Simulation summary

Sr3Ge2As4 (space group P2_1/c), (001) in-plane biaxial strain of +2%; PBEsol; theoretical minimum direct energy gap: 0.757 eV